Crystal & Space group & Case & Method & Remark & Result \\
\hline
4H-silicon carbide & P63mc & B_C-Ga_Si associate, most stable configuration of each charge state & DD-r2SCAN & not checked against measurements & relaxation volume ΔV_rel of the -1 charge state, Fermi energy at the valence band edge 9.1 Å³; defect relaxation volume in charge state -1 at EF = E_CBM 8.6 Å³; slope of defect formation energy vs. (001) biaxial tensile strain, charge state -1, Fermi level at VBM -179 meV/%; minimum ∂E_form/∂ε over orientations, uniaxial tension along [100] with lateral relaxation, charge state -1, Fermi level at Ev -116 meV/%; maximum strain derivative of the defect formation energy over orientations, uniaxial tension along [100], charge state -1, Fermi level at the VBM -49 meV/% \\
HfZrO4 & Pc & La on Zr's site next to interstitial H, an ordered alloy, in its lowest form at each charge & DFT-r2SCAN & not checked against measurements & defect relaxation volume for q = 0 14.4 Å³; rate of change of formation energy with (001) in-plane biaxial tensile strain at charge 0 -271 meV/%; dE_f/dε (uniaxial stress ∥ [100], tensile ε > 0, q = 0) -77 meV/% \\